Simulation summary

CoSi [P213], Cu on Co's site by r2SCAN meta-GGA (remark: not checked against measurements) => formation energy relative to the most stable Cu site in the extreme Co-rich limit, where a native defect has zero formation energy 1.32 eV, formation energy relative to the most stable Cu site in the extreme Si-rich limit, where a native defect has zero formation energy 0.00 eV, formation energy above that of the most favorable Cu site, for chemical potentials at the middle of their allowed range 0.00 eV
O-vacancy defect with H and F added, near the a-Al₂O₃/a-InGaZnO₄ heterointerface, 0.7 Å deep in a-InGaZnO₄, measured from interface 2 by HISS (remark: one site in one model; one charge is only metastable; the glass itself may hold the carrier; an unsure charge correction; the same calculation in HSE06 missed its lab check) => (+2/0) charge transition level above the VBM of amorphous InGaZnO₄ 4.12 eV
cleavage of the Si–Si bond in the Si cluster model Si(SiH₃)₂(OH)-SiH₃ by aqueous OH⁻, extra explicit waters: 3, etchant: 1 M, mechanism: associative by PBE0-D3(BJ)/SMD//B3LYP-D4 (remark: this method missed its lab check) => G_rel of the reactant complex (RC) at 25 °C, with the infinitely separated reactants set to zero -17.2 kJ/mol, free energy of TS1 (Si–O formation with H transfer) relative to the isolated reactants at 25 °C 39.4 kJ/mol, free-energy difference at 25 °C (first intermediate, an adduct, minus separated reactants) 16.0 kJ/mol, Gibbs energy change from the separated reactants to transition state 2 (Si–Si bond scission) at 25 °C 37.6 kJ/mol, free energy of intermediate 2, with the bond cleaved and a new group on the centre, relative to the isolated reactants at 25 °C 10.4 kJ/mol, ΔG(separated reactants → H-transfer TS3) at 25 °C 7.8 kJ/mol
one platinum atom incorporated in gamma-phase TiAl at the aluminum lattice site 5.5 Å below the (110) surface terminated by aluminum, (hkl) based on the 4-atom cell by rev-vdW-DF2 => perpendicular height of platinum measured from the outermost atoms of the clean surface -5.56 Å, Pt displacement from the ideal lattice site 0.02 Å, distance from the platinum atom to its nearest aluminum neighbor 2.73 Å, distance from the platinum atom to its nearest titanium neighbor 2.83 Å, Bader charge on Pt -2.62 e, maximum atomic displacement d_max in the host 0.10 Å
reaction Ni(CH2CCH2)(Cp)* → Ni(Cp)* + CH2CCH2* on Ni-terminated δ-Ni2Si(100) (axes b < a < c) by r2SCAN+rVV10//rev-vdW-DF2 (remark: this method puts whole depositions too far uphill) => reaction energy with each species adsorbed separately -0.08 eV
amorphous Ga-Zn-O with Ga:Zn = 2:1, Zn atom (neighbours O at 1.92, 1.93, 1.95 and 2.23 Å; nearest metal Ga at 2.93 Å; 3.97 Å from the defect) at an O vacancy (charge +1; the missing O was bonded to 3 Ga; nearest metals Ga at 1.5 Å, Ga at 2.0 Å, Ga at 2.9 Å, Zn at 3.4 Å and Ga at 3.5 Å) by LAK on r2SCAN geometries (remark: not checked against measurements; a learned potential made the glass; the isotropic part lacks core polarization; this form is never the stable one in HSE06) => Fermi contact term a_iso for ⁶⁷Zn 7.7 MHz, ⁶⁷Zn hyperfine principal value (smallest in magnitude) 7.1 MHz, ⁶⁷Zn HFC tensor principal value of intermediate magnitude 7.5 MHz, largest-magnitude principal component of the zinc-67 hyperfine interaction 8.6 MHz
gaseous CCl3Br, name: bromotrichloromethane by PBE0-D3(BJ)//ωB97X-D3(BJ) (remark: not checked against measurements) => adiabatic ionization potential (cation consists of loosely bound fragments) 10.00 eV, EA_ad 1.54 eV, anion vertical detachment energy 2.90 eV
Si(100)-(2×1), with one OH and one H on each dimer, and every OH on the same side of the row, reaction O-H* + InMe3 → O-InMe2* + CH4 (first ligand exchange), 1.18 nm² cell by rev-vdW-DF2//r2SCAN+rVV10 (remark: not checked against measurements) => adsorption energy E_ads of the reactant (negative = exothermic) -0.80 eV, ΔE_rxn (separated reactants → separated products) -1.71 eV, reaction energy from isolated reactants to adsorbed products (before desorption) -1.86 eV, volatile by-product desorption energy 0.16 eV